r²SCAN predicts that an In atom (bonded to 6 O; 2.93 Å from the defect) at interstitial H (charge -1; as H on metal; nearest metals In at 1.7 Å, In at 2.7 Å, In at 2.9 Å, In at 3.3 Å and In at 3.4 Å) in amorphous indium gallium oxide with an atomic In:Ga ratio of 2:1 (remark: not checked against measurements; a learned potential made the glass; usually not the lowest form at this charge; includes a lasting rearrangement of the glass; without the cell's charged background, about 0.2 eV higher per unit of positive charge; with the core hole its sign may differ) has an initial-state ΔBE(In 1s) vs. the In mean in the defect-free film of 0.09 eV and an initial-state In 1s core-level binding energy shift relative to the same atom in the defect-free structure of 0.05 eV.
r2SCAN+rVV10 gives the 8-formula-unit perovskite BaTiO3 cell containing 1 In and 1 Nb in place of Ti atoms (lowest-energy configuration in the search, zero-stress geometry, symmetry Cm) (remark: not checked against measurements) an average bond length at the In sites of 2.140 Å, a length of the shortest bond to any indium atom of 2.134 Å, an effective number of nearest neighbors around In of 6, a max. In displacement from ideal site of 0.05 Å and a max. O displacement from ideal site of 0.14 Å.
DD-r2SCAN gives the C–La complex (C_O–La_Hf) in ordered Hf0.5Zr0.5O2 in No. 7 (ordered alloy, ground-state structure in each charge state) (remark: not checked against measurements) a relaxation volume of the defect with charge +1, electron chemical potential at the VBM of 16.6 Å^3, a relaxation volume in charge state +1 with the Fermi level at the conduction band minimum of 18.7 Å^3, a formation energy shift per percent of tensile biaxial (001) strain, q = +1, at EF = EV of -437 meV/% and a strain sensitivity of the charged-state formation energy at the VBM, q = +1, uniaxial tensile stress along [100], signed per unit tensile strain of -260 meV/%.
ωB97M-V//ωB97X-D3(BJ) gives the gas-phase dissociation AlMe2(NC4H8)⁻ → AlMe(NC4H8) + CH3⁻ (ligand: pyrrolidino) (remark: not checked against measurements; the ion is at best metastable) a fragmentation energy at 0 K of 3.35 eV.
r2SCAN ΔSCF gives an O atom (neighbours Ga at 1.84 Å (which has 3 O), Ga at 1.89 Å (4 O), Zn at 2.01 Å (4 O); 1.87 Å from the defect) at an O vacancy with one H 3.8 Å away (charge -1; as H on metal; the missing O was bonded to 3 Ga; the metals nearest to the vacant site are Ga at 1.4 Å, In at 2.1 Å, Zn at 2.4 Å, Ga at 3.3 Å and Ga at 3.4 Å) in amorphous In-Ga-Zn-O (In:Ga:Zn = 1:3:2) (remark: not checked against measurements; a learned potential made the glass; metals trap two of the electrons, and in HSE06 such forms are almost never as stable as charge +1; without the cell's charged background, about 0.2 eV higher per unit of positive charge) an O 1s XPS binding energy shift vs. the mean over O atoms in the defect-free film of -0.48 eV.
HSE06 ΔSCF on r2SCAN+rVV10 geometries gives an N atom (bonded to H and 2 C, and to Al of the surface) of intact adsorbed HNEt2 on clean (0001)-oriented α-Al2O3 surface (adsorbate coverage of 0.73 per nm²) (remark: not checked against measurements) a core-level N 1s binding-energy shift (relative to N bonded to H and 2 C in gaseous HNEt2) of 1.42 eV.
r2SCAN-D4/SMD//B3LYP-D4 predicts that the aqueous cleavage of the Si-O bond of Si(C2H5)(CH3)2-OSiH3 (a cluster model of a silylated oxide or low-k film) by F⁻ (3 further explicit waters, etchant at 1 mol/L, an alternative to the lowest path found, direct path with no adduct) (remark: this method missed its lab check) has an effective activation Gibbs energy at 25 °C (maximum rise above the lowest preceding minimum, reactants included) of 91.8 kJ mol⁻¹.
binary-encounter-Bethe (BEB) theory on G0W0 levels//ωB97X-D3(BJ) predicts that gaseous SnH2Ph (name: dihydrido(phenyl)tin) (remark: this method missed its lab check) has a maximum total electron-impact ionization cross section of 19.4 Å².
harmonic transition-state theory on r2SCAN+rVV10//rev-vdW-DF2 predicts that the conversion of surface-bound cyclo[CH(CH3)CH2CH2CH2CH2] to surface-bound cyclo[C(CH3)CH2CH2CH2CH2] and one hydrogen adatom on the scandium/silicon-terminated (010) face of ScSi (cell edges c < a < b) (remark: the same calculation in rev-vdW-DF2 missed its lab check on barriers) has a base-10 logarithm of the forward reaction rate constant in s⁻¹ at 200 °C of 1.9, a base-10 logarithm of the forward reaction rate constant in s⁻¹ at 300 °C of 3.8, a base-10 logarithm of the forward reaction rate constant in s⁻¹ at 400 °C of 5.1, a log10(k_rev/s⁻¹) at 300 °C, per site at unit coverages of 3.2 and a log10 of the reactive sticking probability at 300 °C of -7.5.
r2SCAN ΔSCF on r2SCAN+rVV10 geometries predicts that an O atom (in C2H6GaO3; bonded to O and C) of the adsorbed product of the step O-GaMe2* + O3 → O-GaMe(OOOMe)* (earlier: GaMe3 binds at O-H and loses Me as CH4) on hydroxylated β-Ga2O3(010), with 5.8 terminal OH and 5.8 bridging OH per nm² (coverage 0.73 per nm²) (remark: its lab check passed, but had no case like this; the product may have lower forms) has an initial-state term of ΔEB(O 1s) relative to the substrate line of 2.33 eV.
HSE gives a Si atom (bonded to 3 Si at 2.39 to 2.44 Å; 0.0 Å from the defect's centre; 0.2 Å into the Si from the Si/SiO2 interface at the channel's upper face) at a Si dangling bond (backed by three Si) (charge -1; 0.2 Å into the Si from the Si/SiO2 interface at the channel's upper face) in a stack of film of Hf0.5Zr0.5O2 on SiO2-covered Si(001) (remark: one small model of the interface) a net charge on Si from ground-state IAO population analysis of -0.32 e.
TASK predicts that an interstitial O atom close to the interface of HfO2/SiO2 with Si0.5Ge0.5(001) pseudomorphically strained to Si (interface 1 (upper Si0.5Ge0.5(001) against SiO2) + 0.8 Å into a-SiO2, 2 Si bonds at charge 0, 2 Si bonds at charge -2) (remark: one site in one model; includes a wider rearrangement of the stack; its rebonding leaves an atom further out short of a bond; not converged with the cell's size; its depth differs with its charge; the same calculation in HSE06 missed its lab check) has an effective correlation energy U for defect charge q = -1 of -0.50 eV.
PBEsol at r2SCAN's lattice gives the Be–vacancy complex (Be_In–Vac_P) in zincblende indium phosphide (charge +2, C3v symmetry, local vibrational mode: the highest of 4 found about its light atoms, 2-fold degenerate) (remark: the defect has a further local mode, which wasn't calculated; further local modes may be missing) a harmonic wavenumber for a supercell of 64 lattice sites with single-k-point sampling of 567 cm-1.
r2SCAN+rVV10 gives the band of the N-H stretch of hydrogen-bonded NH bonded to two Si (the lower in wavenumber of 2 such; one mode per cell) at the reacting site before the step N-H* + N-Hf(NH2)3* → (N)2Hf(NH2)2* + NH3 (earlier: HfCl4 binds at N-H and loses Cl as HCl, then NH3 replaces the grafted group's Cl with NH2, releasing HCl (three times)) on β-Si3N4(0001) with 6.0 NH2 and 6.0 NH per nm² (1.5 nm² cell) (remark: such values missed their lab check in r2SCAN+rVV10; rough for a hydrogen-bonded group) a band position with Morse anharmonic correction of 2898 cm-1.
LAK on r2SCAN geometries gives InGaZnO4 (R3m) with B on 11.1% of the Ga sites (1.4×10²¹ cm⁻³) (crystal with Ga and Zn in separate layers, periodic array of neutral dopants, at the undoped r2SCAN lattice, site symmetry m, no spin-orbit coupling) (remark: not checked against measurements; another form is close in energy, and other methods may prefer it) a conduction band velocity normalized to the undoped band's at the level one electron per dopant would reach (corrected for the dopant array's band folding) of 0.97, a spectral weight of the unfolded conduction band at the hypothetical EF for n = N_dopant of 88 %, a B character of the conduction band at the Fermi level corresponding to one electron per dopant of 0.8 % and a wavefunction weight of the undoped conduction band on the replaced atom, at the nominal Fermi level for one electron per impurity atom of 1.9 %.
harmonic transition-state theory on rev-vdW-DF2 gives the reaction AlH3(N(CH3)3)* → AlH2(N(CH3)3)* + H* on Al/Ir-terminated IrAl(110) precovered with 6.8 Cl per nm² (surface cell area 1.02 nm²) (remark: this method missed its lab check on clean surfaces' barriers; the saddle has no imaginary mode on a rigid slab; any barrier to entering the layer is left out; may be too fast, as any rise to the separated fragments isn't counted) a log10 of the reactive sticking coefficient at 300 °C, neglecting site blocking by the layer of 0.0.